Compound; Space group; System; Method; Remark; Defect formation energy [eV]
Cd₂Mg₂Se₃Te; Cm; neutral vacant selenium site (next to 3 Cd and 1 Mg), supercell size: 32 atoms, reference: pure elements; PBEsol; -; 2.91
La2Pd3RuGe4; P-4m2; neutral Ge vacancy (site 1 of 3), 30-atom cell, from the pure elements; SOGGA11; doubtful: it includes the strain energy of another functional's geometry; 1.30
InAlPAs; R3m; neutral Al-on-As antisite (next to 3 Al and 1 In), 32-atom cell, from the pure elements; PBEsol; doubtful; 2.97
YbCoIn5; P4/mmm; neutral In vacancy (11-fold site), 28-atom cell, from the pure elements; PET-OMat-S (machine-learned potential); -; 0.90